DFT results

Formula & Space group & Theory & Absorption cross section per unit volume of a small sphere in water from 400 to 700 nm [μm²/μm³] & Absorption cross section per unit volume of a small sphere in water from 700 to 1350 nm [μm²/μm³] \\
\hline
PtCu$_{15}$Zn$_{4}$ & P4/mmm & r²SCAN & 26 & 1.5 \\
La$_{2}$Ni$_{4}$GeP$_{3}$ & P4mm & r²SCAN & 19 & 6.4 \\
Mg$_{2}$Ni$_{2}$In$_{3}$ & C2/m & r²SCAN & 14 & 4.9 \\
Y$_{8}$SiTe$_{3}$S$_{3}$ & R-3m & r2SCAN+rVV10 & 23 & 11 \\
Ag4GaAl3 & C2/m & r²SCAN & 10 & 2.8 \\
In$_{2}$GaF$_{8}$ & C2/m & r²SCAN & 1.9 & 43 \\
Ba$_{2}$Au$_{2}$In & C2/c & r²SCAN & 34 & 5.7 \\
SnRuSe & P2$_{1}$/c & r²SCAN & 9.7 & 6.9 \\
Mg$_{2}$Ni$_{2}$AuZn$_{5}$ & P4/mbm & r²SCAN & 15 & 3.4 \\
Sc$_{5}$Sn & Cmmm & r²SCAN & 21 & 6.9 \\
Y$_{2}$Zn$_{3}$Ge$_{4}$ & Cmce & r²SCAN & 12 & 3.9 \\
Sn$_{4}$SbAs$_{5}$ & I4/mmm & r²SCAN & 6.4 & 3.1 \\
Sn$_{3}$TeS$_{2}$ & Immm & r2SCAN+rVV10 & 9.3 & 2.3 \\
Sr2Mg15Zn2 & R-3m & r²SCAN & 10 & 2.6 \\
Sc$_{3}$OsC$_{4}$ & C2/m & r²SCAN & 12 & 4.1 \\
TaNi$_{9}$Ga$_{2}$ & P4/mmm & r²SCAN & 13 & 2.3 \\
Ba$_{3}$Pt$_{2}$Ag$_{4}$ & C2/m & r²SCAN & 20 & 7.2 \\
Ca2RhPd3Sn4 & P-4m2 & r²SCAN & 31 & 4.5 \\
SmMgPd & P-62m & r²SCAN & 24 & 5.8 \\
YSc3Zn2 & Pmc21 & r²SCAN & 20 & 4.8 \\
PdCu$_{2}$Au & P4/mmm & r²SCAN & 21 & 4.7 \\
Zr$_{5}$InBi$_{3}$ & P6$_{3}$/mcm & r²SCAN & 15 & 4.8 \\
Y$_{3}$Pt$_{8}$Zn & R3m & r²SCAN & 13 & 5.6 \\
ScPd$_{7}$Ge$_{2}$ & I4/mmm & r²SCAN & 14 & 5.2 \\